{"formula": "Pa2SiO7", "sg": "#23", "xc": "HSE", "calculated Eg^dir [eV]": 4.32}